Formula & Space group & System & Functional & Remark & Result \\
\hline
MoWO$_6$ & P4/mmm, no. 123 & biaxially strained by +0.5% in the (001) plane & DFT (LDA) & - & strain energy per atom 1.479 meV per atom; mean in-plane stress (negative in compression) 3.445 GPa \\
SiGe & P-3m1 & +1.2% biaxial strain in the (0001) plane & DFT-PBEsol & - & strain energy per atom 3.780 meV per atom; mean in-plane stress (negative in compression) 2.324 GPa \\
Ga$_2$AlSb$_3$ & I$\bar{4}$m2, no. 119 & biaxially strained by -2% in the (001) plane & DFT-PBEsol & - & strain energy per atom 6.418 meV per atom; mean in-plane stress (negative in compression) -1.785 GPa \\
carbon (C) & - & isolated sheet, uniaxially strained in-plane by +2%, normal to a shortest lattice vector, remaining dimensions unchanged & DFT-PBE & - & strain energy per atom 11.08 meV per atom; uniaxial stress (tension positive) 6.704 N/m \\
BaSrTi2O6 & I4mm & -1% uniaxial strain along [100] & rigid-ion Morse (force field) & doubtful & strain energy per atom 0.956 meV per atom; uniaxial stress (tension positive) -2.481 GPa \\
Ga$_2$CS & P3m1, no. 156 & biaxially strained by +3.6% in the (10$\bar{1}$0) plane & PET-MAD-S 1.6 (machine-learned potential) & - & strain energy per atom 23.34 meV per atom; mean in-plane stress (negative in compression) 5.858 GPa \\
HfNb$_3$O$_8$ & Immm, no. 71 & -3% biaxial (001) strain at constant perpendicular cell length & MACE-MPA-0 (machine-learned potential) & - & strain energy per atom 43.30 meV per atom; mean in-plane stress (negative in compression) -20.53 GPa \\
rubidium iron tetrafluoride (RbFeF$_4$) & P4/mmm, no. 123 & biaxially strained by +3% in the (001) plane & PET-OMat-S (machine-learned potential) & - & strain energy per atom 12.00 meV per atom; mean in-plane stress (negative in compression) 3.523 GPa \\
MgZnSiO$_4$ & I2$_1$2$_1$2$_1$, no. 24 & sheared by +1.5% between the [010] and [100] axes & DFT-PBEsol & - & strain energy per atom 0.493 meV per atom; σ$_{shear}$ 0.938 GPa \\
strontium hafnium oxide (SrHfO$_3$) & Imma, no. 74 & +1% strain along the [100] axis, no transverse cell relaxation & AM05 & - & strain energy per atom 1.235 meV per atom; uniaxial stress (tension positive) 2.872 GPa \\
GeSi$_2$N$_4$ & P2$_1$/m, no. 11 & biaxially strained by -1.6% in the (001) plane & PET-MAD-S 1.6 (machine-learned potential) & - & strain energy per atom 7.594 meV per atom; mean in-plane stress (negative in compression) -7.079 GPa \\
Li$_2$TaNbO$_6$ & R$\bar{3}$, no. 148 & +1.5% strain applied along the [11$\bar{2}$0] axis & DFT-PBE & - & strain energy per atom 1.473 meV per atom; uniaxial stress (tension positive) 3.201 GPa \\
Nd2O3 & P-3m1 & +0.5% biaxial strain in the (0001) plane & rigid-ion Morse (force field) & - & strain energy per atom 0.430 meV per atom; mean in-plane stress (negative in compression) 0.854 GPa \\
WMoSe$_4$ & - & isolated sheet, biaxially strained in plane by +0.5% & Stillinger-Weber (force field) & - & strain energy per atom 0.671 meV per atom; mean in-plane 2D stress (positive = tensile) 0.696 N/m \\
Ba$_2$ZrTiO$_6$ & Fm$\bar{3}$m, no. 225 & -1.5% strain along the [110] axis, no transverse cell relaxation & AM05 & - & strain energy per atom 3.061 meV per atom; uniaxial stress (tension positive) -4.870 GPa \\
Li$_4$AlGa$_3$O$_8$ & P1, no. 1 & +2.4% biaxial (001) strain at constant perpendicular cell length & PET-OMAD-S+D3(BJ) (machine-learned potential) & - & strain energy per atom 8.146 meV per atom; mean in-plane stress (negative in compression) 5.031 GPa \\
hcp hafnium metal & - & biaxially strained by -0.75% in the (10$\bar{1}$0) plane & PET-OMAD-S (machine-learned potential) & - & strain energy per atom 1.427 meV per atom; mean in-plane stress (negative in compression) -1.380 GPa \\
SnSiGe2 & P3m1 & +3% uniaxial strain along [1-100] & DFT-PBE & - & strain energy per atom 6.398 meV per atom; uniaxial stress (tension positive) 2.600 GPa \\
cubic perovskite strontium titanium trioxide & - & +1.6% strain along the [111] axis, no transverse cell relaxation & rigid-ion Morse (force field) & - & strain energy per atom 3.159 meV per atom; uniaxial stress (tension positive) 5.171 GPa \\
cubic LaAlO3 & Pm-3m & -0.5% biaxial strain in the (001) plane & PBE+D3(BJ) & - & strain energy per atom 0.730 meV per atom; mean in-plane stress (negative in compression) -1.990 GPa \\
fluorite cadmium difluoride & Fm$\bar{3}$m, no. 225 & -3.6% biaxial (001) strain at constant perpendicular cell length & DFT-PBE & - & strain energy per atom 27.28 meV per atom; mean in-plane stress (negative in compression) -9.637 GPa \\
FeLa2BiO6 & R-3 & +0.8% uniaxial strain along [1-100] & MACE-MPA-0 (machine-learned potential) & - & strain energy per atom 0.332 meV per atom; uniaxial stress (tension positive) 0.900 GPa \\
Al3P2As & P3m1 & +1% uniaxial strain along [0001] & SevenNet-l3i5+D3(BJ) (machine-learned potential) & - & strain energy per atom 0.862 meV per atom; uniaxial stress (tension positive) 1.320 GPa \\
Ga$_8$P$_3$NAs$_4$ & R3m, no. 160 & biaxially strained by +1.5% in the (0001) plane & DFT-PBEsol & - & strain energy per atom 4.913 meV per atom; mean in-plane stress (negative in compression) 2.541 GPa \\
LaYAl2O6 & I-42m & +0.8% uniaxial strain along [100] & SevenNet-0+D3(BJ) (machine-learned potential) & - & strain energy per atom 0.544 meV per atom; uniaxial stress (tension positive) 2.050 GPa \\
orthorhombic tridymite (silicon(IV) oxide) & C222$_1$, no. 20 & +4.5% strain applied along the [010] axis & DFT (r2SCAN) & - & strain energy per atom 6.989 meV per atom; uniaxial stress (tension positive) 3.635 GPa \\
Na2SiO3 & Cmc21 & -2.4% biaxial strain in the (010) plane & PET-MAD-S 1.6 (machine-learned potential) & - & strain energy per atom 5.705 meV per atom; mean in-plane stress (negative in compression) -3.073 GPa \\
boron nitride (BN) & Fmm2, no. 42 & biaxially strained by +4.5% in the (010) plane & GFN1-xTB (tight binding) & - & strain energy per atom 110.3 meV per atom; mean in-plane stress (negative in compression) 38.35 GPa \\
chalcopyrite ZnGeAs2 & I-42d & +1.5% uniaxial strain along [001], other dimensions held & DFT (LDA) & - & strain energy per atom 1.742 meV per atom; uniaxial stress (tension positive) 1.649 GPa \\
In2GaAlO6 & R3 & -0.75% biaxial strain in the (11-20) plane & DFT-PBEsol & - & strain energy per atom 1.301 meV per atom; mean in-plane stress (negative in compression) -2.322 GPa \\
WS2 & - & sheet, +4.5% uniaxial strain along a shortest lattice vector & GFN1-xTB (tight binding) & - & strain energy per atom 18.46 meV per atom; uniaxial stress (tension positive) 4.177 N/m \\
Mg$_2$SnSiO$_6$ & R3, no. 146 & biaxially strained by +2.25% in the (10$\bar{1}$0) plane & MACE-MPA-0+D3(BJ) (machine-learned potential) & - & strain energy per atom 9.524 meV per atom; mean in-plane stress (negative in compression) 6.407 GPa \\